{"compound": "Cd2Br3Cl3", "space_group": "C2", "system": "at 1 GPa", "method": "DFT (PBEsol)", "remark": "without LO-TO splitting", "top optical phonon [cm-1]": 263}
{"compound": "Sn3PbSi2", "space_group": "Imm2", "system": "under biaxial strain of +2.4% in the (100) plane", "method": "DFT (r2SCAN)", "remark": "without LO-TO splitting", "top optical phonon [cm-1]": 314}
{"compound": "MoPt3", "space_group": "Pmmn", "system": "+1.6% biaxial strain in the (100) plane", "method": "PET-OMat-S (machine-learned potential)", "remark": "without LO-TO splitting", "top optical phonon [cm-1]": 187}
{"compound": "YScSn2", "space_group": "Amm2", "method": "DFT (r2SCAN)", "remark": "without LO-TO splitting", "top optical phonon [cm-1]": 200}
{"compound": "CuC4N2H4Cl2", "space_group": "C2/m", "system": "under 3 GPa", "method": "rVV10", "remark": "without LO-TO splitting", "top optical phonon [cm-1]": 3161}
{"compound": "InAl2GaAsBi3", "space_group": "Pm", "system": "under 3 GPa", "method": "PET-MAD-S 1.6 (machine-learned potential)", "remark": "without LO-TO splitting", "top optical phonon [cm-1]": 335}
{"compound": "Be3Hg2ZnSe6", "space_group": "P3m1", "method": "DFT (PBEsol)", "remark": "without LO-TO splitting", "top optical phonon [cm-1]": 548}
{"compound": "Ca3PdAg2", "space_group": "P4/mmm", "method": "hybrid DFT (HSE06)", "remark": "without LO-TO splitting", "top optical phonon [cm-1]": 210}
{"compound": "Sr2AuBiO6", "space_group": "C2/m", "system": "under biaxial strain of -0.8% in the (010) plane", "method": "DFT (r2SCAN)", "remark": "without LO-TO splitting", "top optical phonon [cm-1]": 682}
{"compound": "Co2AlSi2", "space_group": "P-3m1", "system": "under biaxial strain of +0.75% in the (10-10) plane", "method": "HSE12s", "remark": "without LO-TO splitting", "top optical phonon [cm-1]": 428}
{"compound": "ordered Cd0.5Mg0.5S0.5Se0.5", "space_group": "R3m", "method": "DFT (r2SCAN)", "remark": "without LO-TO splitting", "top optical phonon [cm-1]": 365}
{"compound": "Sr2MnO2Cl2", "space_group": "I4/mmm", "method": "PET-OMat-S (machine-learned potential)", "remark": "without LO-TO splitting", "top optical phonon [cm-1]": 499}
{"compound": "ordered Cs0.5Rb0.5LiZnO2", "space_group": "C222", "system": "+2% axial strain along [001] at fixed cross-section", "method": "DFT (PBEsol)", "remark": "without LO-TO splitting", "top optical phonon [cm-1]": 537}
{"compound": "ZnHg2Te3", "space_group": "I-4m2", "method": "Stillinger-Weber (force field)", "remark": "without LO-TO splitting", "top optical phonon [cm-1]": 258}
{"compound": "ordered Hf0.5Ti0.5Se2", "space_group": "C2/m", "system": "at the lattice parameters of HfSnSe4", "method": "r2SCAN+rVV10", "remark": "without LO-TO splitting", "top optical phonon [cm-1]": 246}
{"compound": "β-cobalt(II) pyroarsenate", "space_group": "C2/m", "method": "DFT (PBEsol)", "remark": "doubtful: it relaxed to a cell whose proportions differ from the given one's by over 8%; without LO-TO splitting", "top optical phonon [cm-1]": 911}
{"compound": "WPtCu", "space_group": "P-6m2", "method": "DFT (PBEsol)", "remark": "without LO-TO splitting", "top optical phonon [cm-1]": 268}
{"compound": "Hf2SnS2Se4", "space_group": "P3m1", "system": "+3% biaxial strain in (0001), no Poisson relaxation", "method": "PET-OMAD-S+D3(BJ) (machine-learned potential)", "remark": "without LO-TO splitting", "top optical phonon [cm-1]": 311}
{"compound": "WNi2Al", "space_group": "P63/mmc", "method": "DFT (PBEsol)", "remark": "without LO-TO splitting", "top optical phonon [cm-1]": 407}
{"compound": "MgGa2GeN4", "space_group": "I-42m", "system": "-1% uniaxial strain along [001]", "method": "PET-OMat-S (machine-learned potential)", "remark": "without LO-TO splitting", "top optical phonon [cm-1]": 683}
{"compound": "CaCu4In", "space_group": "F-43m", "system": "-0.75% uniaxial deformation along [001]", "method": "PET-OMat-S (machine-learned potential)", "remark": "without LO-TO splitting", "top optical phonon [cm-1]": 244}
{"compound": "Cs2KRbAu2P2", "space_group": "Pm", "system": "at 4 GPa", "method": "DFT (PBEsol)", "remark": "without LO-TO splitting", "top optical phonon [cm-1]": 338}
{"compound": "PbZn3STe3", "space_group": "R3m", "method": "DFT (PBEsol)", "remark": "without LO-TO splitting", "top optical phonon [cm-1]": 272}
{"compound": "In3Ga4P6As", "space_group": "R3m", "system": "-3% biaxial strain in the (0001) plane", "method": "DFT (r2SCAN)", "remark": "without LO-TO splitting", "top optical phonon [cm-1]": 394}